Simulation summary

trigonal Al₂AsSb (space group No. 156) / LDA / m_h* (harmonic average over directions) 0.231 m_e
trigonal La₂SnI₂ (space group No. 164), 2D slab, 1-layer / rVV10 (remark: doubtful: the gap is so narrow that the bands may be inverted) / m_h* (harmonic average over directions) 0.543 m_e
monoclinic Hf₂ZrS₄Se₂ (space group No. 5), 2D slab, 3L / r²SCAN+D3(BJ) / m_h* (harmonic average over directions) 0.273 m_e
monoclinic HfZrSe₄ (space group No. 7) / LAK / m_h* (harmonic average over directions) 0.332 m_e
tetragonal Sr₄Ca₄Si₃Ge (space group No. 107) / optPBE-vdW / m_h* (harmonic average over directions) 0.337 m_e / polycrystalline shear modulus in the Voigt-Reuss-Hill approximation 19.83 GPa / polycrystalline Young's modulus (Hill) 49.62 GPa / maximum phonon frequency at Γ (simulation cell) 247.9 cm⁻¹ / enthalpy of mixing ΔH_mix from the P4/nmm end members SrCaGe and SrCaSi 0.123 meV per atom / Poisson's ratio (Voigt–Reuss–Hill average) 0.251
tetragonal Ac₄O₄Br₃Cl (space group No. 107) / PBEsol / m_h* (harmonic average over directions) 0.721 m_e / polycrystalline shear modulus in the Voigt-Reuss-Hill approximation 32.73 GPa / polycrystalline Young's modulus (Hill) 83.70 GPa / maximum phonon frequency at Γ (simulation cell) 481.7 cm⁻¹ / enthalpy of mixing ΔH_mix from the P4/nmm end members AcOBr and AcOCl 4.409 meV per atom / Poisson's ratio (Voigt–Reuss–Hill average) 0.279
orthorhombic Ba₂SnO₄ (space group No. 40) / r2SCAN / m_h* (harmonic average over directions) 1.000 m_e
GaB2P3 (space group Imm2) / r²SCAN+SOC / m_h* (harmonic average over directions) 0.273 m_e